Simulation summary

AlB2P3 (Pmm2), neutral Al vacancy, 48-atom cell
functional: HSE06 hybrid DFT
calculated largest energy gap near the Fermi level: 0.400 eV
calculated HOMO-LUMO energy gap ΔEHL: 0.000 eV

La5LuO9 (P3m1, #156)
functional: HSE06 hybrid DFT
calculated largest energy gap near the Fermi level: 5.307 eV
calculated HOMO-LUMO energy gap ΔEHL: 5.307 eV

orthorhombic BeSiN2 (Pna2_1, #33), chlorine at the nitrogen position (site 1 of 2), doped with 12.5% chlorine
functional: HSE06 hybrid DFT
calculated largest energy gap near the Fermi level: 2.422 eV
calculated HOMO-LUMO energy gap ΔEHL: 2.422 eV

K2SnSeTe (P-1), neutral Sn-on-Se antisite, 30-atom cell
functional: HISS
calculated largest energy gap near the Fermi level: 0.914 eV
calculated HOMO-LUMO energy gap ΔEHL: 0.914 eV